PBEsol predicts that Hg₂MgS₂Se(100) (I4̄m2, No. 119) (t_film = 4.2 Å) has a surface energy of 0.28 J/m2.
PBE predicts that BiSi₂NbO₈(100) (I4̄m2, No. 119) (t_film = 10.3 Å) has a surface energy of 0.36 J/m2.